Calculated properties

Crystal & Space group & Case & Method & E$_{vac}$ − E$_{VBM}$ [eV] \\
\hline
Zn$_5$S$_2$Te$_3$(1 0 0) slab & I$\bar{4}$m2 & 6.2 Å thick & DFT-PBEsol & 5.10 \\